Simulation summary

Formula, Symmetry, Theory, Remark, Result
Zr4Ta3, P6/mmm, r2SCAN, "metallic, and in good metals electrons carry most of the heat", K/μ 4.88; longitudinal elastic wave velocity (v_l) 4.00 km/s; shear sound velocity 1.61 km/s; Debye-averaged speed of sound 1.82 km/s; Debye temperature θ_D 197 K; lower limit of lattice thermal conductivity 0.53 W/m-K
VFeNiRu, Pmmm, r2SCAN, -, Fe–Ni nearest-neighbor distance 2.53 Å; V–Ru nearest-neighbor distance 2.53 Å
ScHf2Pd4Si4, Immm, r2SCAN, -, N(E_F) including spin-orbit coupling 0.46 per eV per atom
CaZrTeO6, P-31c, r2SCAN, -, average QTAIM charge of Ca 1.68 e; average QTAIM charge of Zr 2.68 e; average QTAIM charge of Te 3.44 e; average QTAIM charge of O -1.30 e
Sc6Rh2Zn, Immm, r2SCAN, -, real permittivity ε′ at 633 nm -3.9; ε″(633 nm) 20
TiPdGe, P-62m, r2SCAN, -, "4p orbital population per Ge atom (occupied states) 3.2; germanium 4p band centre (filled states only, Fermi level at zero) -3.50 eV"
Sc5Co4Ni, P4/mmm, r2SCAN, -, avg. Im ε_inter for λ from 800 to 2500 nm 20
AuZr4N3, P63/mmc, HSE06, -, calculated E_gap 0.00 eV
Y2FeB6, Pbam, r2SCAN, -, electronic DOS at the Fermi energy 0.11 per eV per atom
NiCu2Zn6, P-3m1, r2SCAN, -, bulk modulus B 125 GPa
Sr3GaBi, C2/m, r2SCAN+rVV10, -, "4s orbital population per Ga atom (occupied states) 1.5; gallium 4s band centre (filled states only, Fermi level at zero) -5.72 eV; 4p orbital population per Ga atom (occupied states) 2.9; gallium 4p band centre (filled states only, Fermi level at zero) -1.32 eV; 6s orbital population per Bi atom (occupied states) 1.8; bismuth 6s band centre (filled states only, Fermi level at zero) -10.31 eV"
EuYAl6(BO3)8, C2, r2SCAN, -, a-axis electron effective mass 18 m_0
AuZn13, C2/m, r2SCAN, -, electronic DOS at the Fermi energy 0.21 per eV per atom
Ce4Y2O11, P-4m2, r2SCAN, -, effective mass of electrons in the (001) plane 9.5 m_0
Hf7S12, P-1, r2SCAN, -, average volume of hafnium atoms by Bader partitioning 12.5 Å3; average volume of sulfur atoms by Bader partitioning 26.4 Å3
C5H12O4, I-4, r2SCAN+rVV10, -, electron effective mass 0.84 m_0
AgAuZn, Cm, r2SCAN, -, Au–Zn nearest-neighbor distance 2.72 Å; Ag–Zn nearest-neighbor distance 2.75 Å; distance between nearest silver atoms 2.78 Å
Ba2YGeS5, Cmc21, r2SCAN+rVV10, -, G-modulus 25.1 GPa; elastic modulus (E) 63.6 GPa; Poisson ratio (ν) 0.27; density ρ 4.18 g/cm³; bulk modulus B 43.1 GPa; Ranganathan–Ostoja-Starzewski anisotropy index 0.88
Na3BN2, P21/c, r2SCAN + spin-orbit coupling, -, magnitude of the valence-band spin splitting 0.00 meV; spin-splitting parameter α of the valence band 0.00 eV Å; conduction-band spin splitting 0.00 meV; k-linear conduction-band spin-splitting coefficient 0.00 eV Å
UOTe, P4/nmm, r2SCAN, -, C_abs/V of a small sphere in water (400–700 nm) 11 μm²/μm³; C_abs/V of a small sphere in water (700–1350 nm) 4.2 μm²/μm³
Sr11P10, Immm, r2SCAN + spin-orbit coupling, -, magnitude of the valence-band spin splitting 0.00 meV; spin-splitting parameter α of the valence band 0.00 eV Å; conduction-band spin splitting 0.00 meV; k-linear conduction-band spin-splitting coefficient 0.00 eV Å
Ba2Au7Sn, P-4m2, r2SCAN, -, N(E_F) including spin-orbit coupling 0.41 per eV per atom
La3MnAlSe7, P63, r2SCAN+rVV10 shifted to the HSE06 gap, -, refractive index n (λ → ∞) 2.62; ion-clamped dielectric constant 6.88; real part of the complex refractive index at 589 nm 2.81; birefringence Δn at long wavelengths 0.009; birefringence at 589 nm 0.000; Abbe coefficient 10
RaMn3(PO4)3, Imma, r2SCAN+U, -, average QTAIM charge of Ra 1.73 e; average QTAIM charge of Mn 1.72 e; average QTAIM charge of P 3.86 e; average QTAIM charge of O -1.54 e
CaSnN2, I-42d, r2SCAN, -, m_h (∥ ab) 3.3 m_0; m_h* (∥ c) 0.51 m_0
Ca6Mg5Ag, Cmmm, r2SCAN, -, bulk modulus B 28 GPa
ZrRhSn, P-62c, r2SCAN, -, bulk modulus B 155 GPa
cubic perovskite BaPaO3, -, r2SCAN, -, mean atomic volume 18.1 Å³/atom
Tl2PdF4, C2/m, r2SCAN + spin-orbit coupling, -, magnitude of the valence-band spin splitting 0.00 meV; spin-splitting parameter α of the valence band 0.00 eV Å; conduction-band spin splitting 0.00 meV; k-linear conduction-band spin-splitting coefficient 0.00 eV Å
Sr2BiNiO6, P21/c, r2SCAN+U, -, spin polarization of the current 100 %
K2NiSnO4, C2, r2SCAN+U, -, Ni atomic magnetic moment μ(Ni) 1.65 μB
Sr2AgIn2, Amm2, r2SCAN, -, width of the energy range where the principal components of Re ε differ in sign 0.00 eV; avg. Im ε_inter for λ from 800 to 2500 nm 31